First-principles data

At the r2SCAN level, a TaW2(001) slab in No. 69 (13.5 Å thick layer) (remark: doubtful: it includes the strain energy of another functional's geometry) shows a γ_surf of 3.49 J/m².
According to PBE+D3(BJ), a two-dimensional crystal of germanium disulfide in No. 137 (thickness 1 layer) has an average nearest-neighbor distance ⟨dNN⟩ of 2.247 angstrom, a thickness excluding van der Waals radii of 2.853 angstrom and a length of lattice vector a of 3.472 angstrom.
According to r2SCAN, a (0001)-oriented surface of lonsdaleite (carbon) (film thickness: 12.5 Å, termination: H) has a computed Eg of 2.75 eV. Experimentally, bulk C (phase not stated) has a band gap of 5.4 eV.
At the LDA level, a neutral missing silver atom in MgAg2 in No. 63 (36-site supercell, μ_Mg at the Mg-rich limit) (remark: doubtful: it includes the strain energy of another functional's geometry) shows a formation energy E_f of 0.72 eV.
According to PBE0, MgSnPbBr6 in P312 has a computed Eg of 3.30 eV.
At the rev-vdW-DF2 level, a two-dimensional crystal of SnGeBi4Te8 in No. 12 (thickness 1 layer) shows an average nearest-neighbor distance ⟨dNN⟩ of 3.057 angstrom, a thickness excluding van der Waals radii of 11.22 angstrom, a length of lattice vector a of 4.374 angstrom and a b-axis length of 7.590 angstrom.
According to PET-MAD-S 1.6 (machine-learned potential), Sr5Si2Se in P4/mmm has a B0 of 31 GPa.
According to LDA, a neutral N vacancy (site 2 of 8) in Zn4Si3GeN8 in P1 (32-atom cell, from the pure elements) (remark: doubtful: it includes the strain energy of another functional's geometry) has a formation energy E_f of 5.01 eV.
At the r2SCAN level, a SrCaSi(010) slab in No. 62 (4.9 Å thick layer) shows a computed Eg of 0.00 eV.
At the r2SCAN level, GeSi3 in No. 10 shows a length of lattice vector a of 6.724 angstrom, a b-axis length of 3.890 angstrom and a cell length c of 6.726 angstrom.
At the r2SCAN level, a thin (001)-oriented layer of W2Re (around 13 Å thick, {110} surface in the parent cubic setting) shows a N(EF) of 0.802 states/eV per atom.
At the LDA level, W2SnMoS8 in No. 25 shows a D(E) averaged from about 0.4 eV below to about 0.4 eV above EF of 0.220 states/eV per atom.
At the LDA level, As substituting for Se (site 2 of 2) in CdZn4S3Se2 in Cm (1 in 6) (remark: doubtful) shows a substitutional energy of 1.93 eV.
According to vdW-DF2, a neutral Sn interstitial in TaSn3Se8 in P2/m (24-atom cell) has a D(E) averaged from about 0.4 eV below to about 0.4 eV above EF of 0.306 states/eV per atom.
According to PBEsol, a neutral interstitial krypton atom in LaCeCl6 in No. 174 (24 atoms/cell) has a computed maximum bandgap in the neighbourhood of the Fermi energy of 2.473 eV and a computed gap between the highest occupied and lowest unoccupied levels of 0.000 eV.
At the HSE06 level, a two-dimensional crystal of Zn2PBr in No. 160 (3-layer) (remark: doubtful: the run may have ended in a false, metastable or unconverged electronic or spin state) shows an electron affinity χ of 3.75 eV.